Simulation summary

At the PBEsol ΔSCF on r²SCAN+rVV10 geometries level, a surface Hf atom (bonded to 6 O, and to N of the adsorbate; 3.3 Å below the adsorbate-free surface's top heavy atom) beside intact adsorbed N2O on amorphous HfO2 with 6.7 OH per nm² (coverage 0.84 per nm²) (remark: its lab check passed, but had no case like this; one small patch, and a learned potential made the glass; less sure for a transition metal in a compound) shows a Hf 4f7/2 core-level shift with respect to the substrate line of 0.31 eV.